Calculated properties

orthorhombic Ga2AlAs3 [#44], constrained to the Ga2AlP3 lattice by DFT (PBE) (remark: without LO-TO splitting) → highest-frequency Γ mode without LO–TO splitting 402 1/cm
orthorhombic NbMo2 [#69] by DFT (PBEsol) (remark: without LO-TO splitting) → highest-frequency Γ mode without LO–TO splitting 238 1/cm
rhombohedral GaScCl6 [#146] by PET-OMat-S+D3(BJ) (machine-learned potential) (remark: without LO-TO splitting) → highest-frequency Γ mode without LO–TO splitting 331 1/cm
rhombohedral InBSb2 [#160] by PET-OMat-S (machine-learned potential) (remark: without LO-TO splitting) → highest-frequency Γ mode without LO–TO splitting 491 1/cm